compound, symmetry, functional, electric field gradient Vzz at W [×10²¹ V/m²], asymmetry parameter of the electric field gradient at W
Ti4W2In3C3, C2/c, r2SCAN, 8.84, 0.36